Q: What does GGA-PBEsol give for InGaAsSb (#31)?
A: The formation energy is -0.13 eV atom⁻¹.

Q: What does PET-OMAD-S (machine-learned potential) give for Pt2STe (P21/m)?
A: The formation energy is -0.29 eV atom⁻¹.

Task: estimate the GGA-PBEsol result for Th₂SiGe (#26).
Answer: formation energy -0.74 eV atom⁻¹

Q: What does PET-OMAD-S (machine-learned potential) give for SnSi (#119)?
A: The formation energy is 0.13 eV atom⁻¹.

Q: What does WC give for a two-dimensional (2D) nanosheet of Bi₂TaNbSe₈?
A: The formation energy is -0.48 eV atom⁻¹.

Task: estimate the r²SCAN+D3(BJ) result for a two-dimensional (2D) nanosheet of In₄TeSe₂S (#8) (1-layer-thick film).
Answer: formation energy -0.56 eV atom⁻¹

Task: estimate the revTPSS result for H₄MnO₂BrCl (#8) (remark: not the ground state; doubtful: it includes the strain energy of another functional's geometry).
Answer: formation energy -0.91 eV atom⁻¹

Q: What does GGA-PBEsol give for cubic double perovskite strontium nickel tungstate?
A: The formation energy is -2.40 eV atom⁻¹.

Task: estimate the DFT-LDA result for CdSn₅O₆ (#6) (remark: doubtful: it includes the strain energy of another functional's geometry).
Answer: formation energy -1.28 eV atom⁻¹

Task: estimate the GGA-PBEsol result for Al4PN3 (P-43m).
Answer: formation energy -0.99 eV atom⁻¹

Q: What does PBE+D3 give for In₃Ga₂P₅ (#119) (remark: doubtful: it includes the strain energy of another functional's geometry)?
A: The formation energy is -0.33 eV atom⁻¹.

Task: estimate the r²SCAN result for Zn3CdTe2Se2 (Cmm2).
Answer: formation energy -0.66 eV atom⁻¹

Q: What does MACE-MPA-0 (machine-learned potential) give for Al₄SnGeSi₂O₁₄ (#8)?
A: The formation energy is -2.68 eV atom⁻¹.

Task: estimate the PET-OMat-S+D3(BJ) (machine-learned potential) result for Mg₂Cd₂HgTe₅ (#5).
Answer: formation energy -0.48 eV atom⁻¹

Q: What does r²SCAN give for K₂AgSbCl₆ (#225) (remark: doubtful: it includes the strain energy of another functional's geometry)?
A: The formation energy is -1.42 eV atom⁻¹.

Task: estimate the DFT-LDA result for 1T-tantalum disulfide.
Answer: formation energy -1.22 eV atom⁻¹
Measurements on TaS2 (phase not stated) find a formation enthalpy of -354 kJ/mol (298.15 K).